Calculated properties

## nickel oxide Ni9O10 [No. 2]
DFT (r2SCAN) results
volumetric mass density: 6.50 g cm⁻³
energy relative to competing phases: 34 meV atom⁻¹
cohesive energy per atom: 4.83 eV per atom

## (NO2)8BiSb7F48 [No. 71]
optB86b-vdW results
E_f: -1.66 eV per atom

## wurtzite-derived magnesium germanium nitride, (010) face
band alignment in G0W0 (on r2SCAN's bands) results
depth of the G0W0 quasiparticle conduction band edge below the vacuum level: 2.41 eV

## La3Pd5Si [Imma], (101) surface
DFT (r2SCAN) results
surface energy per unit area: 1.01 J/m^2

## potassium silver praseodymium iodide KAg2PrI6 [No. 5]
r2SCAN+rVV10 results
remark: 4f levels left out
calculated bandgap: 2.50 eV

## BeGeAsP [Cc], B on As's site
the study of a defect (r2SCAN, against HSE06's band edges) results
ΔEf of the defect at midgap under optimal growth conditions for its formation: 2.50 eV

## intermetallic ScNi6Zn6 [No. 71], (101) face, spin-unpolarized
DFT (r2SCAN) results
surface energy per unit area: 1.65 J/m^2

## intermetallic CoIn3 [No. 136]
DFT (r2SCAN) results
volumetric mass density: 8.17 g cm⁻³
cohesive energy per atom: 2.99 eV per atom
density of states at the Fermi level: 0.23 per eV per atom

## kesterite Ag2ZnSiSe4
hybrid DFT (HSE06) results
calculated bandgap: 1.98 eV

## Hf3Se5 [P31m]
r2SCAN+rVV10 results
net magnetic moment μ: 0.14 Bohr magnetons per atom

## Mg2CdSeS2 [No. 36], fluorine interstitial
r2SCAN+rVV10, against HSE06's band edges results
EC − ED: 2.23 eV
acceptor level position above Ev: 1.20 eV
energy separation between the deepest defect level and the nearest band edge: 1.20 eV

## intermetallic Ti2MoPb [No. 123]
DFT-LDA results
modulus of elasticity in shear: 58 GPa
Young's modulus: 153 GPa